Computed values

Q: What does DFT (PBEsol) give for In3AlO6 in R32 (R3 order with 38% unlike pairs)?
A: The ΔE$_{f}$ is -1.99 eV atom⁻¹.

Q: What does HSE06@PBE give for a two-dimensional crystal of Hf$_{2}$SSe$_{3}$ (strained +3% along both in-plane axes)?
A: The electron affinity (EA) is 4.58 eV.

Q: What does MACE-MPA-0 (machine-learned potential) give for KLuSn2O6 in P4/mmm?
A: The compression modulus is 152 GPa.

Task: estimate the DFT (PBEsol) result for In2Al3P5 in Imm2 (-2% biaxial strain in the (100) plane) (remark: doubtful).
Answer: low-frequency dielectric constant 11.6

Task: estimate the PET-OMat-S (machine-learned potential) result for monoclinic Ni$_{3}$PtSi$_{4}$ in Pm.
Answer: volume per atom 13.0 Å³ per atom

Task: estimate the DFT (PBEsol) result for Al4PAs3 in Pmm2 (remark: doubtful).
Answer: low-frequency dielectric constant 11.3

Task: estimate the GFN1-xTB (tight binding) result for CuPt-ordered AlGaAs$_{2}$.
Answer: min. optical phonon freq. at Γ (imag. as negative) 43.94 cm⁻¹

Task: estimate the EAM (force field) result for CoNi2Pd in Cmmm.
Answer: compression modulus 161 GPa

Task: estimate the PET-OMAD-S (machine-learned potential) result for α-niobium subcarbide in Pnma (ε$_{biax}$ = +2.25% in the (001) plane, all other strains zero).
Answer: energy relative to the unstrained structure 19.75 meV per atom and half-trace of the in-plane stress tensor (compression negative) 9.846 GPa

Task: estimate the DFT (PBEsol) result for α-gallia in R-3c.
Answer: computed band gap 2.15 eV
Measurements on Ga2O3 (R-3c) find a band gap of 5.1 eV (α, corundum).

Q: What does r2SCAN meta-GGA give for calcite-type manganese(II) carbonate?
A: The largest local spin magnetic moment μ$_{spin}$ is 4.590 Bohr magnetons.
Experiment gives it an ordered moment of 5 μB (calcite, for Mn).

Task: estimate the PBE0@PBE result for a two-dimensional crystal of Bi$_{2}$SeTe$_{2}$.
Answer: computed lowest direct band-gap energy E$_{dir}$ 2.257 eV

Task: estimate the DFT (PBE) result for orthorhombic BiAlMn$_{2}$ in Pmn2$_{1}$.
Answer: volume per atom 17.8 Å³ per atom

Q: What does PBE0@PBE give for trigonal Cd$_{3}$HgS$_{3}$Se in P3m1?
A: The computed lowest direct band-gap energy E$_{dir}$ is 1.590 eV.

Q: What does DFT-LDA give for monoclinic MnGeO$_{2}$ in C2/m (remark: doubtful: it includes the strain energy of another functional's geometry)?
A: The ΔE$_{f}$ is -1.24 eV atom⁻¹.

Task: estimate the HSE06@PBE result for cubic rubidium trifluorozincate (biaxially strained by +1% in the (110) plane).
Answer: computed lowest direct band-gap energy E$_{dir}$ 7.378 eV